Computed values

Within ωB97M-V//r2SCAN+rVV10, the reaction Si3H8(g) + H* → Si2H5* + SiH4(g) (exchange with a surface group; the molecule's Si atom gives one of its own H atoms to the leaving group, and takes the surface's) at a surface Si atom on H-terminated Si(001)-(2×1) (2.36 nm² surface cell) (remark: not checked against measurements) is found to have an adsorption energy before reaction (negative if bound) of -0.61 eV, a reaction energy after desorption of the gaseous product, relative to the separated reactants of -0.46 eV, a ΔE_rxn from the separated reactants to the adsorbed products, prior to desorption of -0.70 eV and an E_des of the gaseous product of 0.23 eV.